Si (silicon), substitutional Au dopant, μ_tot(q = 0) = 1 μB, μ_tot(q = -1) = 0 μB / HISS (remark: the spin is unsure; a lower electronic state was found; such barriers missed their lab check, and real ones can be far lower) / nonradiative electron capture barrier in the Marcus approximation, charge state 0 before capture: 0.42 eV / Marcus-theory energy barrier to hole capture, initial charge -1: 0.63 eV
monoclinic HfO2 in P21/c, La on Hf's site next to a vacancy of O, on the O site with 3 Hf neighbours at a mean 2.08 Å, net spin 0 μB at charge -1 and 1 μB at charge -2 / r2SCAN meta-GGA (remark: one charge would lose its carrier to a band; from an extrapolated curve; such barriers missed their lab check, and real ones can be far lower) / nonradiative electron capture barrier in the Marcus approximation, charge state -1 before capture: 0.20 eV